{"formula": "HfTi3P4", "sg": "Pm-3m", "xc": "DFT (LDA)", "energy of formation [eV per atom]": -1.2}
{"formula": "Ru4Al3Sn", "sg": "Pmmm", "xc": "LAK", "energy of formation [eV per atom]": -0.6}
{"formula": "GaSc2Mg", "sg": "Fm-3m", "xc": "MS-PBEl", "energy of formation [eV per atom]": -0.3}
{"formula": "SnAuPdAg3", "sg": "P1", "xc": "DFT (r2SCAN)", "energy of formation [eV per atom]": -0.1}
{"formula": "Cs2SiGeH6", "sg": "Pm", "xc": "DFT (PBEsol)", "energy of formation [eV per atom]": -0.2}
{"formula": "V2MoIr", "sg": "Fm-3m", "xc": "DFT (PBEsol)", "energy of formation [eV per atom]": -0.3}
{"formula": "Nb2TaLiO8", "sg": "Cm", "xc": "SevenNet-0 (machine-learned potential)", "energy of formation [eV per atom]": -2.6}
{"formula": "MoHf3CN3", "sg": "Amm2", "xc": "DFT (LDA)", "remark": "doubtful: it includes the strain energy of another functional's geometry", "energy of formation [eV per atom]": -1.6}
{"formula": "zinc metatitanate", "sg": "P-1", "xc": "r2SCAN+D3(BJ)", "energy of formation [eV per atom]": -2.5, "measured": "ZnTiO3 (R-3): formation enthalpy = -309.1 kcal/mol (298 K)"}
{"formula": "Sc2GeO5", "sg": "Cmc2_1", "xc": "r2SCAN+rVV10", "energy of formation [eV per atom]": -3.1}
{"formula": "GaAgSc", "sg": "P-6m2", "xc": "optB88-vdW", "energy of formation [eV per atom]": -0.5}
{"formula": "Ca3S2Se", "sg": "Immm", "xc": "DFT (r2SCAN)", "energy of formation [eV per atom]": -2.4}
{"formula": "ZrMg2N2", "sg": "P-3m1", "xc": "hybrid DFT (HSE06)", "energy of formation [eV per atom]": -1.1}
{"formula": "RhSrCl6", "sg": "R-3m", "xc": "DFT (r2SCAN)", "remark": "doubtful: it relaxed to a cell whose proportions differ from the given one's by over 8%", "energy of formation [eV per atom]": -1.4}
{"formula": "HfCu2", "sg": "P6/mmm", "xc": "rSCAN", "energy of formation [eV per atom]": -0.1}
{"formula": "ZrHf2S2Te3Se", "sg": "Cm", "xc": "r2SCAN+D3(BJ)", "energy of formation [eV per atom]": -1.4}
{"formula": "BaGeS2", "sg": "Pm", "xc": "DFT (r2SCAN)", "energy of formation [eV per atom]": -1.4}
{"formula": "Ag3Rb3Sb2", "sg": "R-3m", "xc": "WC", "remark": "doubtful: it includes the strain energy of another functional's geometry", "energy of formation [eV per atom]": -0.3}
{"formula": "Be4Hg2S3Se3", "sg": "P3m1", "xc": "DFT (r2SCAN)", "energy of formation [eV per atom]": -0.7}
{"formula": "CuLi2KO2", "sg": "I4/mmm", "xc": "SevenNet-l3i5 (machine-learned potential)", "energy of formation [eV per atom]": -1.3}
{"formula": "GaSb3SeTe5", "sg": "Pm", "xc": "hybrid DFT (HSE06)", "remark": "doubtful: it includes the strain energy of another functional's geometry", "energy of formation [eV per atom]": -0.2}
{"formula": "Pt3Mo5", "sg": "Cmmm", "xc": "BEEF-vdW", "energy of formation [eV per atom]": -0.2}
{"formula": "ordered Sn0.5Ge1.5C", "sg": "Cm", "xc": "DFT (r2SCAN)", "energy of formation [eV per atom]": 0.6}
{"formula": "In4AuNi", "sg": "P4/mmm", "xc": "WC", "energy of formation [eV per atom]": -0.1}